Calculated properties

Al2 Co1 Mn1 (space group I4/mmm) by r²SCAN → E$_{f}$ -0.4 eV atom⁻¹
O8 Rb1 Sb1 V2 (space group C2/m) by r2SCAN shifted to the HSE06 gap → index of refraction at 589 nm approximately perpendicular to the bc-plane 1.83, index of refraction along b at a wavelength of 589 nm 1.84, n(589 nm) at 8° from c 1.94
As1 Cu2 O4 (space group I4$_{1}$/amd) by r²SCAN (remark: metallic, and in good metals electrons carry most of the heat) → B/G 2.95, longitudinal wave velocity 4.66 km s⁻¹, shear sound velocity 2.25 km s⁻¹, mean acoustic wave velocity 2.53 km s⁻¹, Debye temperature (Θ$_{D}$) 336 K, κ$_{L}$,min 1.0 W/(m K)
Cs4BeSb2 (space group R-3m) by r2SCAN+rVV10 → hull distance 4 meV per atom, cohesive energy per atom 2.32 eV atom⁻¹, density ρ 3.79 g/cc, formation energy with SOC -0.526 eV atom⁻¹
Rb9O2 (space group P21/m) by r2SCAN+rVV10 → plasma energy ħω_p 1.41 eV, Fermi velocity v$_{F}$ (rms) 3.70 ×10⁵ m/s, ρ$_{0λ}$ product 99.7 ×10⁻¹⁶ Ω m², smallest intraband plasma frequency 0.90 eV, maximum plasma frequency 1.64 eV, ρ$_{0λ}$ along the best axis 77.5 ×10⁻¹⁶ Ω m²
F4 Pd1 (space group Cmce) by r2SCAN+rVV10 → ε′(633 nm) 5.3, imaginary part of the dielectric function at 633 nm 1.2
Al1 La1 Pt2 (space group Pnma) by r²SCAN → ε$_{2}$^inter(3 eV) 13, ε$_{2}$^inter(5 eV) 7.1
Cu1 Se2 Tl1 (space group I-42d) by r²SCAN → B/G 2.73, longitudinal wave velocity 3.43 km s⁻¹, shear sound velocity 1.70 km s⁻¹, mean acoustic wave velocity 1.91 km s⁻¹, Debye temperature (Θ$_{D}$) 193 K, κ$_{L}$,min 0.44 W/(m K)
C$_{14}$H$_{38}$N$_{4}$NiO$_{10}$ (space group P-1) by r2SCAN+rVV10 → linear pressure coefficient of E$_{g}$ -203 meV/GPa, calculated V(dE_g/dV) 3.54 eV, calculated direct band gap deformation potential ∂E$_{g}$,dir/∂ln V 3.52 eV, hydrostatic bulk modulus 17.4 GPa
BaPt2SnSb (space group P21/m) by r²SCAN → mean atomic volume 24 Å³/atom
B2 Hf2 Nb1 Ru5 (space group P4/mbm) by r²SCAN → ε′(633 nm) 24, imaginary part of the dielectric function at 633 nm 29
Ca5 O13 V3 (space group P6$_{3}$/m) by r²SCAN → hull distance 9 meV per atom, cohesive energy per atom 5.94 eV atom⁻¹, density ρ 3.21 g/cc